{"formula": "Co2Ni2Si7Ge", "sg": "Fmm2", "xc": "DFT (r2SCAN)", "formation energy per atom [eV per atom]": -0.37}
{"formula": "Yb3SnO", "sg": "Pm-3m", "xc": "DFT-PBE", "density of states within about 0.2 eV of the Fermi energy [states/eV per atom]": 0.738}
{"formula": "ordered Sr0.5Ca0.5PbO3", "sg": "P4/mmm", "xc": "SevenNet-l3i5+D3(BJ) (machine-learned potential)", "V/N [Å³ per atom]": 15.3}
{"formula": "MnCoNi6", "sg": "P4/mmm", "xc": "DFT-PBE", "net spin moment [μB per atom]": 1.13}